When an ideal fcc Cu crystal (minimal cell that admits no slip, under tension along the (117) plane normal at 0 K, no transverse strain or shear, positive stress means tension) is calculated with RPBE, the normal stress σ_n (ε = 0%) is -0.1 GPa, the normal stress σ_n (ε = 3%) is 4.1 GPa, the normal stress σ_n (ε = 6%) is 7.7 GPa, the normal stress σ_n (ε = 9%) is 10.8 GPa, the normal stress σ_n (ε = 12%) is 13.2 GPa and the normal stress σ_n (ε = 15%) is 15.2 GPa.